Within DFT-PBEsol, ordered SrZr<sub>0.5</sub>Ti<sub>0.5</sub>O<sub>3</sub> in I4/m (remark: doubtful) is found to have a mean electron effective mass of 0.75 m_e.
Within DFT (LDA), ordered NaPbCl<sub>1.5</sub>I<sub>1.5</sub> in P-4m2 (at 2 GPa) is found to have a mean electron effective mass of 0.32 m_e.